formula, symmetry, functional, intraband plasma frequency [eV], rms band velocity at the Fermi level [×10⁵ m/s], λ × ρ0 [×10⁻¹⁶ Ω m²], lowest Drude plasma frequency [eV], highest plasma frequency ωp in any direction [eV], electrical resistivity times electron mean free path (ρ·λ) for transport along the best axis [×10⁻¹⁶ Ω m²]
Mg₂Ga₄Al, #139, r2SCAN, 5.00, 8.89, 18.6, 3.97, 5.44, 16.1